Computed values

| Compound | Symmetry | System | Functional | Remark | Result | observed |
|---|---|---|---|---|---|---|
| NiCo$_{2}$Fe | P$\bar{6}$m2, #187 | - | WC | - | DOS within ~0.2 eV of E$_{F}$ 1.086 states/eV per atom; Fermi velocity averaged over the Fermi surface 2.600 10⁵ m/s; spin polarization P close to the Fermi level -59.81 %; maximum atom-resolved spin moment 2.281 μ_B | - |
| TiSeS | P$\bar{3}$m1, #164 | +1.6% [11$\bar{2}$0] uniaxial strain | GFN1-xTB (tight binding) | doubtful: it relaxed to a cell whose proportions differ from the given one's by over 8% | DOS within ~0.2 eV of E$_{F}$ 0.634 states/eV per atom; total energy per atom referenced to zero strain 1.584 meV/atom; stress along the uniaxial loading direction (positive for tension) 1.368 GPa | - |
| Cu (copper) | Fm$\bar{3}$m, #225 | under 5 GPa | DFT-PBEsol | - | DOS within ~0.2 eV of E$_{F}$ 0.291 states/eV per atom; Fermi velocity averaged over the Fermi surface 11.07 10⁵ m/s; m.p. 1606 K | Cu (fcc, Fm-3m) at ambient pressure: melting point 1084.5 °C (polycrystal, tough-pitch copper, 99.95% Cu) |
| Ga$_{4}$N$_{2}$PAs | Pm, #6 | - | revTPSS | - | DOS within ~0.2 eV of E$_{F}$ 0.105 states/eV per atom | - |
| ordered W$_{0.5}$Mo$_{0.5}$N | P6$_{3}$/mmc, #194 | (0001) biaxial strain, ε = -1.6% | DFT-PBEsol | - | DOS within ~0.2 eV of E$_{F}$ 0.340 states/eV per atom; total energy per atom referenced to zero strain 12.95 meV/atom; average in-plane stress (tensile positive) -13.47 GPa | - |
| Ni$_{2}$CeSi$_{2}$ | I4/mmm, #139 | - | DFT (r2SCAN) | - | DOS within ~0.2 eV of E$_{F}$ 1.004 states/eV per atom | - |
| WNbO$_{4}$ | P$\bar{6}$m2, #187 | +1.5% (0001) biaxial strain, out-of-plane dimension fixed | r2SCAN+D3(BJ) | - | DOS within ~0.2 eV of E$_{F}$ 0.413 states/eV per atom | - |
| BiTlCa | F$\bar{4}$3m, #216 | - | DFT (r2SCAN) | doubtful | DOS within ~0.2 eV of E$_{F}$ 0.408 states/eV per atom | - |